At the r2SCAN+rVV10 level, a substrate-free Hf0.5Zr0.5O2 film with a thickness of 5 cation layers, cut parallel to the (111) plane of the polar Pca21 crystal (polar axis c, Hf and Zr in alternate planes, with 6 H2O taken up on each face per 45 Å² cell) (remark: not checked against measurements; some molecules are loosely bound and turn easily; sensitive to the arrangement of H; the k-mesh can miss a band edge) shows an electron affinity from the bulk CBM at the positive polar surface of 0.50 eV and an electron affinity from the bulk CBM at the negative polar surface of 3.25 eV. At the one-shot HSE06 on r2SCAN+rVV10 orbitals and geometries level, a substrate-free HfO2 film 5 cation layers thick, cut parallel to the (-111) plane of the monoclinic P21/c crystal (bare) (remark: not checked against measurements; the k-mesh can miss a band edge) shows an electron affinity E_vac − E_C (bulk E_C, avg. of both faces) of 2.27 eV. At the r2SCAN+rVV10 level, a free-standing (010) film of 6 cation layers cut from monoclinic (P21/c) ZrO2 (with 1 × (O replaced by NH) on each face per 27 Å² cell) (remark: not checked against measurements; sensitive to the arrangement of H; the k-mesh can miss a band edge) shows an electron affinity E_vac − E_C (bulk E_C, avg. of both faces) of 2.85 eV. According to HSE06 on r2SCAN+rVV10 geometries, an isolated TiO2(101) slab of 4 cation layers cleaved from bulk anatase (I41/amd) (in-plane lattice relaxed, with areas as cut, bare) (remark: not checked against measurements; the k-mesh can miss a band edge) has an electron affinity E_vac − E_C (bulk E_C, avg. of both faces) of 4.75 eV.